{"compound": "cubic ordered Mg₀.₂₅Zn₀.₇₅Se", "space_group": "P4̄3m", "system": "Re-for-Mg substitution, chemically ordered alloy", "method": "r2SCAN", "remark": "the spin is unsure", "local moment on the Re atom (charge 0, in its PAW sphere) [μB]": 3.72}